r²SCAN with semicore states predicts that an O atom (bonded to 1 In and 2 Ga at 1.84 to 2.16 Å) in amorphous InGaZnO<sub>4</sub> (a-InGaZnO<sub>4</sub>) (sample 6, generated by quenching, no defect introduced) (remark: such values missed their lab check; a learned potential made the glass) has a C_Q(¹⁷O) of 3.90 MHz. HSE06 on r²SCAN geometries gives an O atom (bonded to 2 In and 2 Ga; 3.72 Å from the defect) at interstitial H (charge +1; as a hydroxyl; nearest metals Zn at 2.3 Å, Zn at 2.4 Å, Zn at 2.4 Å, In at 2.5 Å and Ga at 3.0 Å) in amorphous InGaZnO_x (In/Ga/Zn molar ratio 4/2/3) (remark: such values missed their lab check; a learned potential made the glass) a C_Q(¹⁷O) of 3.55 MHz. DFT-r2SCAN gives an O atom (bonded to 4 In at 2.10 to 2.26 Å) in amorphous In-Ga-Zn oxide (In:Ga:Zn = 4:1:1) (defect-free, quenched sample 2) (remark: such values missed their lab check; a learned potential made the glass) a C_Q(¹⁷O) of 3.01 MHz and an electric field gradient asymmetry parameter of 0.27.